DFT results

[r²SCAN+rVV10] PbSb2O6-type SrSb2O6 in P-31m: bulk modulus B_0 = 106 GPa
[r2SCAN] AsS2Sc3 in No. 71: bulk modulus B_0 = 100 GPa
[r2SCAN] natisite-type Li2O5SiTi: bulk modulus B_0 = 114 GPa
[r²SCAN+U] AgFe2O12V3 in No. 2: bulk modulus B_0 = 76 GPa
[r²SCAN+rVV10] NiAs-type ScTe: bulk modulus B_0 = 70 GPa
[r2SCAN] MgIr6Al5 in Immm: bulk modulus B_0 = 237 GPa
[r2SCAN] C3NbTi5 in No. 12: bulk modulus B_0 = 147 GPa
[r²SCAN+rVV10] Bi2CoY6 in No. 44: bulk modulus B_0 = 59 GPa